Task: estimate the r²SCAN+rVV10 result for CoCrSe2 [Pmm2] (at 300 K) (remark: metallic, and in good metals electrons carry most of the heat; the lattice part leaves out scattering by electrons, so may be too high).
Answer: lattice thermal conductivity along the a axis 12 W/(m K), lattice thermal conductivity along the b axis 13 W/(m K) and c-axis phonon thermal conductivity kph 1.8 W/(m K)

Task: estimate the r²SCAN+U result for Ni2CaO4 [P2/c] (at 600 K).
Answer: phonon thermal conductivity (κph) 3.8 W/(m K), κL (isotopically pure) 3.8 W/(m K), phonon thermal conductivity for a grain size of 100 nm 3.2 W/(m K), lattice thermal diffusivity 1.1 mm²/s, isochoric heat capacity per unit volume 3.44 MJ/(m³ K) and anharmonic linewidth/frequency (heat-capacity-weighted, %) 4.4

Task: estimate the r²SCAN result for half-Heusler HfNiSn [F-43m] (at 600 K).
Answer: phonon thermal conductivity (κph) 9.2 W/(m K), κL (isotopically pure) 9.4 W/(m K), phonon thermal conductivity for a grain size of 100 nm 5.9 W/(m K), lattice thermal diffusivity 4.2 mm²/s, isochoric heat capacity per unit volume 2.18 MJ/(m³ K) and anharmonic linewidth/frequency (heat-capacity-weighted, %) 1.2

Task: estimate the r²SCAN+U result for TiYO3 [Cc] (at 300 K).
Answer: lattice thermal conductivity along the a axis 4.6 W/(m K), lattice thermal conductivity along the b axis 4.1 W/(m K) and c-axis phonon thermal conductivity kph 6.6 W/(m K)

Task: estimate the r²SCAN result for ordered Cd0.5Zn0.5O [Pmn21] (at 300 K).
Answer: lattice thermal conductivity along the a axis 13 W/(m K), lattice thermal conductivity along the b axis 9.0 W/(m K) and c-axis phonon thermal conductivity kph 8.7 W/(m K)

Q: What does r²SCAN+U give for BaNi2P2O8 [R-3] (at 300 K)?
A: The lattice thermal conductivity along the a axis is 6.2 W/(m K), the lattice thermal conductivity along the b axis is 6.2 W/(m K) and the c-axis phonon thermal conductivity kph is 2.5 W/(m K).

Q: What does r²SCAN give for Mg2CrN3 [Cmc21] (at 300 K)?
A: The phonon thermal conductivity (κph) is 27 W/(m K), the κL (isotopically pure) is 27 W/(m K), the phonon thermal conductivity for a grain size of 100 nm is 14 W/(m K), the lattice thermal diffusivity is 11 mm²/s, the isochoric heat capacity per unit volume is 2.51 MJ/(m³ K) and the anharmonic linewidth/frequency (heat-capacity-weighted, %) is 1.1.

Q: What does r²SCAN give for ordered In0.25Ga0.75N [Cm] (at 600 K)?
A: The phonon thermal conductivity (κph) is 34 W/(m K), the κL (isotopically pure) is 35 W/(m K), the phonon thermal conductivity for a grain size of 100 nm is 16 W/(m K), the lattice thermal diffusivity is 11 mm²/s, the isochoric heat capacity per unit volume is 3.05 MJ/(m³ K) and the anharmonic linewidth/frequency (heat-capacity-weighted, %) is 0.69.

Task: estimate the r²SCAN result for Mg6GeO8 [Fm-3m] (at 300 K).
Answer: phonon thermal conductivity (κph) 15 W/(m K), κL (isotopically pure) 15 W/(m K), phonon thermal conductivity for a grain size of 100 nm 9.0 W/(m K), lattice thermal diffusivity 4.9 mm²/s, isochoric heat capacity per unit volume 3.06 MJ/(m³ K) and anharmonic linewidth/frequency (heat-capacity-weighted, %) 1.1

Q: What does r²SCAN give for KNaGdNbO5 [P4/nmm] (at 300 K)?
A: The lattice thermal conductivity along the a axis is 2.9 W/(m K), the lattice thermal conductivity along the b axis is 2.9 W/(m K) and the c-axis phonon thermal conductivity kph is 1.9 W/(m K).

Q: What does r²SCAN give for ScYO2S [P4mm] (at 300 K)?
A: The lattice thermal conductivity along the a axis is 16 W/(m K), the lattice thermal conductivity along the b axis is 16 W/(m K) and the c-axis phonon thermal conductivity kph is 10 W/(m K).

Task: estimate the r²SCAN result for BaAlBO3F2 [P63/m] (at 300 K).
Answer: lattice thermal conductivity along the a axis 3.1 W/(m K), lattice thermal conductivity along the b axis 3.1 W/(m K) and c-axis phonon thermal conductivity kph 2.4 W/(m K)

Task: estimate the r²SCAN result for ScAgSi2O6 [C2/c] (at 600 K).
Answer: phonon thermal conductivity (κph) 2.0 W/(m K), κL (isotopically pure) 2.0 W/(m K), phonon thermal conductivity for a grain size of 100 nm 1.9 W/(m K), lattice thermal diffusivity 0.64 mm²/s, isochoric heat capacity per unit volume 3.12 MJ/(m³ K) and anharmonic linewidth/frequency (heat-capacity-weighted, %) 4.6

Task: estimate the r²SCAN result for ScTbO3 [Pnma] (at 600 K).
Answer: lattice thermal conductivity along the a axis 1.9 W/(m K), lattice thermal conductivity along the b axis 1.9 W/(m K) and c-axis phonon thermal conductivity kph 2.1 W/(m K)

Task: estimate the r²SCAN result for Co2MgS4 [Fd-3m] (at 300 K).
Answer: phonon thermal conductivity (κph) 21 W/(m K), κL (isotopically pure) 21 W/(m K), phonon thermal conductivity for a grain size of 100 nm 9.9 W/(m K), lattice thermal diffusivity 9.8 mm²/s, isochoric heat capacity per unit volume 2.13 MJ/(m³ K) and anharmonic linewidth/frequency (heat-capacity-weighted, %) 0.42

Task: estimate the r²SCAN result for monoclinic NbTbO4 (at 600 K).
Answer: lattice thermal conductivity along the a axis 2.8 W/(m K), lattice thermal conductivity along the b axis 2.3 W/(m K) and c-axis phonon thermal conductivity kph 2.9 W/(m K)